Relaxed structures from a DFT study of the aqueous equilibrium [Ti(C3H3O4)2(OH)2(H2O)] ⇌ [Ti(C3H2O4)2(OH)(H2O)]⁻ + H2O + H⁺; ligand, in any protonation state: malonate

They can include metastable forms and fragments. Learned potentials proposed many of the starting structures.

A dissolved species (6 C, 7 H, 10 O and 1 Ti atoms, charge -1, singlet), relaxed in B3LYP-D4 in a continuum of water:
24
pbc="F F F"
Ti -0.838 0.052 -0.351
O -0.97 -1.563 0.668
C -0.428 -2.754 0.591
O -0.764 -3.665 1.339
C 0.667 -2.94 -0.443
C 0.444 -2.265 -1.788
O -0.123 -1.093 -1.773
O 0.815 -2.805 -2.829
H 0.87 -4.007 -0.585
H 1.574 -2.475 -0.014
O 1.043 0.443 0.16
C 1.639 1.291 0.94
O 2.85 1.241 1.166
C 0.784 2.388 1.554
C -0.601 1.956 2.002
O -1.267 1.187 1.189
O -1.075 2.352 3.066
H 0.635 3.146 0.763
H 1.319 2.864 2.383
O -2.533 0.193 -0.982
O -0.445 1.735 -1.633
H -3.093 0.976 -1.102
H 0.477 1.913 -1.884
H -0.979 1.829 -2.438

A dissolved species (6 C, 5 H, 9 O and 1 Ti atoms, charge -1, singlet), relaxed in B3LYP-D4 in a continuum of water:
21
pbc="F F F"
Ti 0.007 0.649 -0.148
O 1.228 -0.072 -1.458
C 1.147 -0.783 -2.556
O 2.097 -0.905 -3.32
C -0.172 -1.487 -2.815
C -1.424 -0.723 -2.426
O -1.363 -0.025 -1.317
O -2.447 -0.784 -3.096
H -0.233 -1.796 -3.865
H -0.161 -2.402 -2.193
O -1.221 0.3 1.306
C -1.14 0.198 2.61
O -2.106 -0.117 3.295
C 0.194 0.536 3.249
C 1.446 0.188 2.465
O 1.383 0.301 1.161
O 2.48 -0.141 3.036
H 0.249 0.103 4.254
H 0.206 1.637 3.361
O 0.024 2.418 -0.363
H -0.192 2.903 -1.179

A dissolved species (6 C, 7 H, 10 O and 1 Ti atoms, charge -1, singlet), relaxed in B3LYP-D4 in a continuum of water:
24
pbc="F F F"
Ti -0.396 0.912 -1.267
O -0.844 -0.742 -2.251
C -1.566 -1.8 -2.039
O -1.627 -2.729 -2.846
C -2.388 -1.863 -0.754
C -1.834 -1.083 0.42
O -1.467 0.136 0.18
O -1.753 -1.584 1.549
H -2.555 -2.911 -0.479
H -3.37 -1.418 -1
O 0.692 -0.59 2.22
C 0.765 0.693 2.559
O -0.113 1.277 3.168
C 2.037 1.342 2.053
C 1.978 1.417 0.532
O 0.818 1.744 0.051
O 2.959 1.176 -0.179
H 2.106 2.364 2.453
H 2.92 0.767 2.36
O -1.282 2.129 -1.916
O 1.409 0.794 -2.391
H -0.241 -0.93 2.29
H 2.192 0.904 -1.79
H 1.557 -0.004 -2.926

A dissolved species (6 C, 9 H, 11 O and 1 Ti atoms, charge -1, singlet), relaxed in B3LYP-D4 in a continuum of water:
27
pbc="F F F"
Ti -0.44 -0.103 0.945
O 0.093 1.373 -0.243
C 0.149 2.665 -0.136
O 0.67 3.378 -0.997
C -0.501 3.292 1.09
C -0.331 2.559 2.414
O -0.402 1.266 2.391
O -0.173 3.198 3.459
H -1.589 3.301 0.885
H -0.174 4.332 1.193
O -1.216 -1.408 -4.68
C -0.616 -1.968 -3.775
O -0.065 -3.155 -3.956
C -0.477 -1.328 -2.405
C 0.278 -2.092 -1.331
O 0.381 -1.524 -0.187
O 0.777 -3.208 -1.568
H -1.489 -1.106 -2.027
H 0.002 -0.344 -2.537
O -2.039 -0.258 0.615
O 2.107 0.026 1.521
O -0.308 -1.509 2.598
H 0.374 -3.427 -3.083
H 2.23 0.307 2.44
H 2.531 -0.845 1.473
H 0.254 -2.288 2.451
H -0.027 -1.134 3.45

A dissolved species (6 C, 7 H, 10 O and 1 Ti atoms, charge -1, singlet), relaxed in B3LYP-D4 in a continuum of water:
24
pbc="F F F"
Ti 0.572 -0.029 -0.633
O 1.061 -1.85 -0.052
C 1.039 -2.486 1.084
O 1.512 -3.615 1.211
C 0.37 -1.787 2.254
C 0.689 -0.307 2.398
O 0.734 0.392 1.306
O 0.856 0.193 3.512
H 0.592 -2.315 3.188
H -0.719 -1.85 2.074
O -3.486 -0.301 -0.283
C -2.426 0.179 -0.667
O -1.292 -0.462 -0.539
C -2.382 1.525 -1.366
C -1.167 2.4 -1.106
O -0.023 1.793 -0.959
O -1.268 3.624 -1.086
H -3.299 2.085 -1.151
H -2.371 1.305 -2.45
O 0.965 -0.471 -2.349
O 2.589 0.693 -0.539
H 1.646 -1.067 -2.697
H 2.821 1.285 0.196
H 2.984 1.068 -1.343

A dissolved species (6 C, 5 H, 9 O and 1 Ti atoms, charge -1, singlet), relaxed in B3LYP-D4 in a continuum of water:
21
pbc="F F F"
Ti 0.367 -0.26 0.514
O -1.138 -1.464 0.434
C -1.556 -2.42 -0.36
O -2.471 -3.17 -0.043
C -0.88 -2.528 -1.716
C 0.612 -2.254 -1.74
O 1.035 -1.277 -0.974
O 1.371 -2.889 -2.461
H -1.348 -1.756 -2.356
H -1.09 -3.506 -2.162
O -0.832 1.013 1.337
C -0.88 2.313 1.491
O -1.833 2.867 2.028
C 0.324 3.108 1.022
C 1.063 2.589 -0.198
O 1.149 1.288 -0.337
O 1.589 3.359 -0.994
H 0.046 4.157 0.873
H 1.052 3.073 1.855
O 1.406 -0.742 1.88
H 2.016 -1.5 1.905

A dissolved species (6 C, 7 H, 10 O and 1 Ti atoms, charge -1, singlet), relaxed in B3LYP-D4 in a continuum of water:
24
pbc="F F F"
Ti -0.003 0.801 -0.959
O -0.562 1.079 0.89
C -0.818 2.12 1.638
O -1.292 2.005 2.765
C -0.464 3.488 1.082
C -0.687 3.694 -0.406
O -0.405 2.681 -1.181
O -1.074 4.771 -0.849
H -0.98 4.269 1.651
H 0.623 3.615 1.247
O 0.166 -1.145 -0.314
C -0.288 -2.277 -0.753
O -0.98 -2.393 -1.772
C 0.029 -3.501 0.089
C 1.229 -3.47 1.021
O 1.719 -2.289 1.366
O 1.707 -4.498 1.471
H 0.104 -4.387 -0.556
H -0.854 -3.665 0.734
O 1.75 0.884 -1.398
O -1.114 0.23 -2.249
H 1.228 -1.581 0.858
H -1.216 -0.76 -2.307
H 2.182 0.33 -2.069

A dissolved species (6 C, 5 H, 9 O and 1 Ti atoms, charge -1, singlet), relaxed in B3LYP-D4 in a continuum of water:
21
pbc="F F F"
Ti 0.678 -0.529 -0.104
O 1.468 1.147 -0.784
C 1.185 2.107 -1.603
O 1.952 3.037 -1.846
C -0.196 2.096 -2.256
C -0.832 0.756 -2.45
O -0.636 -0.227 -1.724
O -1.666 0.693 -3.456
H -0.178 2.648 -3.203
H -0.869 2.651 -1.575
O 1.3 -0.158 1.719
C 0.984 -0.619 2.893
O 1.474 -0.174 3.931
C 0 -1.779 2.937
C -1.172 -1.712 1.968
O -0.925 -1.285 0.764
O -2.293 -2.082 2.318
H 0.577 -2.68 2.658
H -0.367 -1.92 3.96
O 1.598 -1.777 -0.64
H -2.082 -0.193 -3.506

A dissolved species with 12 outer waters (6 C, 31 H, 22 O and 1 Ti atoms, charge -1, singlet), relaxed in B3LYP-D4 in a continuum of water:
60
pbc="F F F"
Ti -0.415 0.432 0.66
O -0.115 -1.16 1.723
C 0.191 -2.396 1.462
O 0.125 -3.276 2.322
C 0.668 -2.706 0.057
C -0.098 -2.034 -1.067
O -0.646 -0.888 -0.836
O -0.164 -2.581 -2.177
H 0.697 -3.789 -0.107
H 1.705 -2.328 -0.015
O 1.535 0.493 0.11
C 2.545 1.233 0.394
O 3.653 1.081 -0.145
C 2.353 2.359 1.399
C 1.324 2.101 2.479
O 0.189 1.592 2.105
O 1.544 2.402 3.655
H 1.99 3.226 0.818
H 3.316 2.634 1.844
O -2.134 0.712 1.024
O -0.51 1.889 -0.804
H -2.855 1.402 0.895
H 0.078 1.734 -1.599
H -1.399 2.148 -1.174
O -2.467 0.114 3.879
H -1.774 0.653 4.332
H -2.366 0.312 2.928
O -2.887 2.381 -1.943
H -2.907 2.987 -2.698
H -2.929 1.456 -2.316
O -0.488 1.399 5.349
H -0.1 0.567 5.71
H 0.21 1.769 4.764
O -0.419 -0.757 -4.284
H -0.371 -1.424 -3.561
H -0.007 0.045 -3.887
O -1.329 -2.338 4.561
H -1.771 -1.515 4.24
H -0.813 -2.666 3.791
O 0.397 -1.084 6.268
H -0.179 -1.611 5.653
H 1.305 -1.279 5.99
O -4.021 2.474 0.523
H -3.738 2.596 -0.415
H -3.863 3.328 0.954
O 0.885 1.36 -3.007
H 1.117 2.131 -3.546
H 1.737 0.862 -2.864
O 2.13 -3.626 -3.512
H 1.362 -3.369 -2.965
H 2.086 -3.007 -4.274
O 3.095 -0.113 -2.556
H 3.827 0.025 -3.175
H 3.409 0.243 -1.689
O -2.747 -0.204 -2.644
H -2.202 -0.313 -3.449
H -2.116 -0.459 -1.937
O 1.816 -1.731 -5.587
H 0.977 -1.358 -5.219
H 1.565 -2.126 -6.435

A dissolved species with 12 outer waters (6 C, 31 H, 22 O and 1 Ti atoms, charge -1, singlet), relaxed in B3LYP-D4 in a continuum of water:
60
pbc="F F F"
Ti 0.564 0.075 -0.085
O 0.473 -1.597 0.88
C 0.939 -2.799 0.712
O 0.527 -3.753 1.376
C 2.039 -2.98 -0.317
C 1.892 -2.173 -1.595
O 1.337 -1.008 -1.503
O 2.314 -2.605 -2.672
H 2.168 -4.042 -0.553
H 2.971 -2.625 0.16
O 2.412 0.413 0.623
C 2.953 1.389 1.261
O 4.185 1.507 1.359
C 2.054 2.452 1.865
C 0.609 2.104 2.168
O 0.04 1.146 1.502
O -0.016 2.767 3.003
H 2.017 3.272 1.124
H 2.524 2.872 2.763
O -1.14 0.137 -0.709
O 1.023 1.741 -1.189
H -1.771 0.911 -0.655
H 1.869 1.698 -1.745
H 0.31 2.162 -1.755
O -2.667 3.108 1.997
H -3.219 2.4 2.408
H -1.776 2.98 2.388
O -3.819 -4.813 3.174
H -3.199 -4.139 2.803
H -4.32 -4.338 3.853
O -2.088 -2.956 2.106
H -1.175 -3.301 1.992
H -2.355 -2.698 1.188
O -0.881 0.157 -3.672
H 0.051 -0.036 -3.916
H -0.941 -0.064 -2.723
O -1.75 -0.414 3.175
H -1.832 -1.32 2.794
H -1.161 0.075 2.568
O -2.637 -2.176 -0.466
H -3.555 -1.934 -0.661
H -2.123 -1.341 -0.577
O 1.852 -0.389 -4.341
H 2.043 -1.234 -3.868
H 2.103 -0.54 -5.265
O 3.124 1.517 -2.714
H 3.839 1.09 -2.184
H 2.792 0.83 -3.335
O -4.063 0.989 3.1
H -4.65 0.586 2.443
H -3.259 0.404 3.123
O -2.698 2.295 -0.574
H -2.671 2.636 0.365
H -3.636 2.17 -0.783
O -0.903 2.78 -2.685
H -1.614 2.737 -2.009
H -0.998 1.945 -3.199
O 5.075 0.418 -1.08
H 5.964 0.758 -1.264
H 4.854 0.752 -0.18
